amorphous In-Ga-Zn-O (In:Ga:Zn = 10:1:1), O atom (bonded to 4 In; 3.41 Å from the defect) (the higher in shift of 2 such) at an O vacancy (charge +2; the missing O was bonded to 2 In and 1 Zn; nearest metals Zn at 2.2 Å, In at 2.3 Å, In at 2.9 Å, Ga at 3.0 Å and In at 3.6 Å) by r2SCAN (remark: not checked against measurements; a learned potential made the glass; without the cell's charged background, about 0.2 eV higher per unit of positive charge; with the core hole its sign may differ) => O 1s BE shift (initial state only) vs. mean O BE of the defect-free film 0.41 eV, O 1s binding energy shift in the initial-state approximation, relative to the same atom without the defect 0.16 eV
amorphous In-Ga-Zn oxide (In:Ga:Zn = 5:1:6), O atom (bonded to 2 In and 2 Zn; 3.16 Å from the defect) at an O vacancy (charge +2; the missing O was bonded to 2 In and 2 Zn; nearest metals Zn at 2.1 Å, In at 2.2 Å, In at 2.6 Å, Zn at 2.8 Å and Zn at 3.1 Å) by r2SCAN (remark: not checked against measurements; a learned potential made the glass; without the cell's charged background, about 0.2 eV higher per unit of positive charge; with the core hole its sign may differ) => O 1s BE shift (initial state only) vs. mean O BE of the defect-free film 0.42 eV, O 1s binding energy shift in the initial-state approximation, relative to the same atom without the defect 0.40 eV
amorphous Ga-Zn mixed oxide with a molar Ga-to-Zn ratio of 1:2, O atom (neighbours Zn at 1.83 Å (which has 3 O), Zn at 1.90 Å (4 O), Zn at 1.98 Å (4 O); 2.98 Å from the defect) at an O vacancy (charge +2; the missing O was bonded to 4 Zn; nearest metals Zn at 1.9 Å, Zn at 2.1 Å, Zn at 2.4 Å, Zn at 3.0 Å and Zn at 3.3 Å) by r2SCAN (remark: not checked against measurements; a learned potential made the glass; without the cell's charged background, about 0.2 eV higher per unit of positive charge; with the core hole its sign may differ) => O 1s BE shift (initial state only) vs. mean O BE of the defect-free film -0.63 eV, O 1s binding energy shift in the initial-state approximation, relative to the same atom without the defect -0.88 eV
amorphous In-Ga-Zn oxide (In:Ga:Zn = 2:1:3), O atom (bonded to 4 In; 3.02 Å from the defect) at interstitial H (charge -1; as a hydroxyl; nearest metals Zn at 2.5 Å, Zn at 2.6 Å, Zn at 2.6 Å, Ga at 2.7 Å and In at 2.7 Å) by r2SCAN (remark: not checked against measurements; a learned potential made the glass; it may ionize in a larger cell; metals trap two of the electrons, and in HSE06 such forms are almost never as stable as charge +1; without the cell's charged background, about 0.2 eV higher per unit of positive charge; with the core hole its sign may differ) => O 1s BE shift (initial state only) vs. mean O BE of the defect-free film 0.23 eV, O 1s binding energy shift in the initial-state approximation, relative to the same atom without the defect 0.07 eV
amorphous In-Zn mixed oxide with a molar In-to-Zn ratio of 1:2, O atom (of a hydroxyl; neighbours Zn at 2.00 Å (which has 5 O), In at 2.15 Å (5 O); H at 0.987 Å; 0.99 Å from the defect) at an O vacancy holding two H (charge +2; as one H on metal and a hydroxyl; the missing O was bonded to 2 In and 1 Zn; nearest metals Zn at 1.9 Å, In at 2.0 Å, In at 2.0 Å, In at 3.2 Å and Zn at 3.9 Å) by r2SCAN (remark: not checked against measurements; a learned potential made the glass; without the cell's charged background, about 0.2 eV higher per unit of positive charge; with the core hole its sign may differ) => O 1s BE shift (initial state only) vs. mean O BE of the defect-free film 0.16 eV, O 1s binding energy shift in the initial-state approximation, relative to the same atom without the defect 0.29 eV
amorphous In-Ga-Zn oxide (In:Ga:Zn = 1:2:1), O atom (bonded to 1 In and 2 Ga; 2.84 Å from the defect) at an O vacancy holding two H (charge 0; as two H on metals; the missing O was bonded to 1 In, 1 Ga and 1 Zn; nearest metals Zn at 1.8 Å, Ga at 2.1 Å, In at 2.6 Å, Ga at 3.1 Å and Ga at 3.2 Å) by r2SCAN (remark: not checked against measurements; a learned potential made the glass; with the core hole its sign may differ) => O 1s BE shift (initial state only) vs. mean O BE of the defect-free film 0.31 eV, O 1s binding energy shift in the initial-state approximation, relative to the same atom without the defect -0.27 eV
amorphous In-Zn mixed oxide with a molar In-to-Zn ratio of 5:1, O atom (bonded to 4 In; 2.71 Å from the defect) at an O vacancy holding two H (charge 0; as two H on metals; the missing O was bonded to 3 In; nearest metals In at 1.8 Å, In at 2.2 Å, In at 2.3 Å, In at 3.1 Å and In at 3.3 Å) by r2SCAN (remark: not checked against measurements; a learned potential made the glass; includes a lasting rearrangement of the glass; with the core hole its sign may differ) => O 1s BE shift (initial state only) vs. mean O BE of the defect-free film 0.27 eV, O 1s binding energy shift in the initial-state approximation, relative to the same atom without the defect 0.25 eV
amorphous In-Zn oxide (In:Zn = 2:1), O atom (bonded to 2 In and 2 Zn; 2.87 Å from the defect) at interstitial H (charge -1; as H on metal; nearest metals In at 1.9 Å, In at 2.0 Å, Zn at 2.5 Å, Zn at 2.8 Å and In at 3.0 Å) by r2SCAN (remark: not checked against measurements; a learned potential made the glass; usually not the lowest form at this charge; without the cell's charged background, about 0.2 eV higher per unit of positive charge; with the core hole its sign may differ) => O 1s BE shift (initial state only) vs. mean O BE of the defect-free film -0.15 eV, O 1s binding energy shift in the initial-state approximation, relative to the same atom without the defect -0.16 eV